Computed values

Formula & Symmetry & Case & Functional & Calculated E_gap [eV] \\
\hline
C14H12F12I2N2 & P-1, no. 2 & under an applied pressure of 2 GPa & LDA & 3.5 \\